Calculated properties

ClF3 on the fluorinated β-Ga2O3(010) surface carrying 2.9 terminal and 8.7 bridging F atoms per nm², coverage 0.73 per nm², intact by r2SCAN+rVV10 (remark: not checked against measurements; the surface is metastable, as it has a lower form) → electronic adsorption energy ΔE_ads, exothermic negative -1.45 eV
NO adsorbate on Rh(111) by rev-vdW-DF2 → vibrational zero-point energy change accompanying adsorption 0.07 eV, net charge of the adsorbed species by Bader analysis -0.48 e, ΔWF on adsorption, 1.01 nm² per adsorbate 0.21 eV, top harmonic vibrational frequency of the adsorbed species 1485 1/cm
HfO2 (polar orthorhombic Pca2₁) doped with Er on 12.5% of the cation sublattice and charge-balanced by vacancies on 3.12% of O sites, stress-free, one quasi-random Hf28Er4O62 cell, uniform polarization reversal with oxygen crossing the cation planes, through Pbcm by r2SCAN+rVV10 → average anion displacement relative to the cations 0.753 Å, mean effective charge of an anion over its switching displacement -2.02 e
gas-phase reaction Hf(OH)(OMe)3 → Hf(OH)(OMe)2 + OMe by ωB97M-V//PBE0-D3(BJ) (remark: not checked against measurements) → BDE at 298 K 482.7 kJ/mol, Gibbs free energy of reaction at 298 K and 1 bar 434 kJ/mol, Gibbs free energy of reaction at 500 K and 1 bar 397 kJ/mol, Gibbs free energy of reaction at 700 K and 1 bar 360 kJ/mol
a-InGaZnO (In:Ga:Zn = 2:2:1), O atom (bonded to 1 In and 2 Ga; 2.99 Å from the defect) at interstitial H (charge -1; as a hydroxyl; nearest metals In at 2.6 Å, In at 2.8 Å, In at 2.9 Å, Ga at 3.0 Å and In at 3.1 Å) by HSE06 on r2SCAN geometries (remark: such values missed their lab check; a learned potential made the glass; the structure isn't a minimum in HSE06; metals trap two of the electrons, and in HSE06 such forms are almost never as stable as charge +1; includes a lasting rearrangement of the glass) → electric quadrupole coupling constant C_Q of the O-17 nucleus 5.70 MHz
Hf_S point defect in suspended monolayer 2H-WS2 by HSE (remark: not checked against measurements) → formation energy when neutral (from hcp Hf and α-S) 3.30 eV
gas-phase reaction WO(NMe2)4 → WO(NMe2)3 + NMe2 by PBE0-D3(BJ) → r(W-N), leaving ligand, reactant geometry 2.017 Å, total WMBO to the leaving ligand 0.84, relaxed force constant of the bond that breaks 290 N/m, Bader charge of the leaving ligand in the reactant -0.45 e, non-ZPE-corrected dissociation energy to fragments in their unrelaxed geometries 334 kJ/mol
Ru(CH3C(O)CHC(CH2)O)(acac)(CO)2 adsorbed on Ru(0001), acac: acetylacetonate by rev-vdW-DF2 (remark: this method missed its lab check) → E_form using solid Ru and CH4, H2O and H2 gases as references 10.51 eV